Simulation summary

When YNiBC (P4/nmm) is calculated with r2SCAN, the ρ(300 K) is 17.0 micro-ohm cm.